- HgZn3Se2Te2 in P3m1, -3% biaxial strain in the (0001) plane: Stillinger-Weber (force field) E_strained − E_unstrained 19.52 meV/atom, avg. in-plane stress (+ = tension) -4.212 GPa
- In5AlP6 in Pm, +1% (001) biaxial strain: DFT-PBE E_strained − E_unstrained 2.105 meV/atom, avg. in-plane stress (+ = tension) 1.321 GPa
- Be3Ti in R-3m, +2.4% uniaxial deformation along [11-20]: CHGNet 0.3.0 (machine-learned potential) E_strained − E_unstrained 2.379 meV/atom, uniaxial stress σ (positive in tension) 3.156 GPa
- HgZnTe2 in R3m, +1.2% (11-20) biaxial strain: MACE-MPA-0 (machine-learned potential) E_strained − E_unstrained 2.137 meV/atom, avg. in-plane stress (+ = tension) 0.849 GPa
- cassiterite (tin dioxide), +1% (110) biaxial strain: SevenNet-0 (machine-learned potential) E_strained − E_unstrained 3.365 meV/atom, avg. in-plane stress (+ = tension) 4.192 GPa
- GaAl2N3 in P3m1, -2% (0001) biaxial strain: PET-MAD-S 1.6+D3(BJ) (machine-learned potential) E_strained − E_unstrained 12.42 meV/atom, avg. in-plane stress (+ = tension) -9.701 GPa
- PbZrO3 in Amm2, -1% biaxial strain in the (001) plane: PET-OMat-S (machine-learned potential) E_strained − E_unstrained 2.364 meV/atom, avg. in-plane stress (+ = tension) -2.533 GPa
- trititanium pentoxide in C2/m, -1% (100) biaxial strain: DFT-r2SCAN E_strained − E_unstrained 2.275 meV/atom, avg. in-plane stress (+ = tension) -3.284 GPa
- BST50 in Pm, +0.8% (100) biaxial strain: rigid-ion Morse (force field) (remark: doubtful) E_strained − E_unstrained 1.100 meV/atom, avg. in-plane stress (+ = tension) 1.745 GPa
- Sc3BSn in Pm-3m, -1% uniaxial strain along [111]: DFT (LDA) E_strained − E_unstrained 0.947 meV/atom, uniaxial stress σ (positive in tension) -1.629 GPa
- AlN, sheet, -0.8% uniaxial strain along a shortest lattice vector: DFT-PBE E_strained − E_unstrained 0.968 meV/atom, 2D uniaxial stress σ (positive in tension) -0.917 N/m
- W3MoS7Se in P3m1, -1% (0001) biaxial strain: MACE-MPA-0+D3(BJ) (machine-learned potential) E_strained − E_unstrained 3.661 meV/atom, avg. in-plane stress (+ = tension) -3.272 GPa
- rhombohedral antimony in R-3m, -1.5% (0001) biaxial strain: DFT-PBEsol E_strained − E_unstrained 4.352 meV/atom, avg. in-plane stress (+ = tension) -1.340 GPa
- Ba2TiSnO6 in P4/mmm, +0.75% biaxial strain in the (001) plane: DFT (LDA) E_strained − E_unstrained 1.671 meV/atom, avg. in-plane stress (+ = tension) 2.700 GPa
- W3MoS4Se4 in P3m1, -3% biaxial strain in the (0001) plane, other dimensions held: PET-OMat-S+D3(BJ) (machine-learned potential) E_strained − E_unstrained 28.17 meV/atom, avg. in-plane stress (+ = tension) -8.592 GPa
- Zr3N2O3 in Cmc2_1, +1% (100) biaxial strain: MACE-MPA-0 (machine-learned potential) E_strained − E_unstrained 2.024 meV/atom, avg. in-plane stress (+ = tension) 2.166 GPa
- TaW2MoSe8 in Pmm2, +1% (010) biaxial strain: PBE+D3(BJ) E_strained − E_unstrained 2.640 meV/atom, avg. in-plane stress (+ = tension) 2.151 GPa
- vacancy-ordered double perovskite cesium platinum iodide, +2.4% (111) biaxial strain: DFT (LDA) E_strained − E_unstrained 4.104 meV/atom, avg. in-plane stress (+ = tension) 0.693 GPa
- α-LiH2N, +1.5% shear, axes [001] and [110]: PET-OMAD-S (machine-learned potential) E_strained − E_unstrained 0.053 meV/atom, τ 0.185 GPa
- GeSi5 in P3m1, +2.25% (0001) biaxial strain: MS2 E_strained − E_unstrained 14.43 meV/atom, avg. in-plane stress (+ = tension) 4.840 GPa
- PtNiGe in I-4m2, -2.25% (001) biaxial strain: SevenNet-l3i5 (machine-learned potential) E_strained − E_unstrained 2.795 meV/atom, avg. in-plane stress (+ = tension) -1.564 GPa
- ceria (CeO2), +1.5% biaxial strain in (111), no Poisson relaxation: CHGNet 0.3.0+D3(BJ) (machine-learned potential) E_strained − E_unstrained 7.329 meV/atom, avg. in-plane stress (+ = tension) 5.480 GPa
- GaAlAs2 in C222, +3% (010) biaxial strain: DFT-PBE E_strained − E_unstrained 13.17 meV/atom, avg. in-plane stress (+ = tension) 2.873 GPa
- LiInSeTe in I2_12_12_1, +1.5% biaxial strain in (001), no Poisson relaxation: MACE-MPA-0 (machine-learned potential) E_strained − E_unstrained 2.324 meV/atom, avg. in-plane stress (+ = tension) 0.793 GPa
- L12 MnNi3 in Pm-3m, -0.5% biaxial strain in the (111) plane: DFT-PBE (remark: doubtful: it includes the strain energy of another functional's geometry) E_strained − E_unstrained 6.155 meV/atom
- Mg4GeSiO8 in P3m1, +1.6% uniaxial strain along [0001], other dimensions held: PET-MAD-S 1.6 (machine-learned potential) E_strained − E_unstrained 2.852 meV/atom, uniaxial stress σ (positive in tension) 5.291 GPa
- ZnCd3O4 in P-43m, -1% (001) biaxial strain: PET-OMat-S+D3(BJ) (machine-learned potential) E_strained − E_unstrained 0.606 meV/atom, avg. in-plane stress (+ = tension) -0.637 GPa
- In2Ga2Se3Te in P3m1, -1.6% (0001) biaxial strain: PET-MAD-S 1.6+D3(BJ) (machine-learned potential) E_strained − E_unstrained 4.349 meV/atom, avg. in-plane stress (+ = tension) -1.568 GPa
- In8TeS3Se4 in P3m1, +1% uniaxial deformation along [1-100]: SevenNet-0+D3(BJ) (machine-learned potential) E_strained − E_unstrained 0.190 meV/atom, uniaxial stress σ (positive in tension) 0.339 GPa
- Fe2ZrSi2 in I4/mmm, +2.4% (001) biaxial strain: MACE-MPA-0 (machine-learned potential) E_strained − E_unstrained 6.128 meV/atom, avg. in-plane stress (+ = tension) 3.285 GPa
- TiWN in P3m1, +1.5% uniaxial deformation along [0001]: PET-OMAD-S (machine-learned potential) E_strained − E_unstrained 2.100 meV/atom, uniaxial stress σ (positive in tension) 3.917 GPa
- lanthanum lutetium oxide in P2_1/m, -1% (001) biaxial strain: MACE-MPA-0 (machine-learned potential) E_strained − E_unstrained 1.209 meV/atom, avg. in-plane stress (+ = tension) -1.350 GPa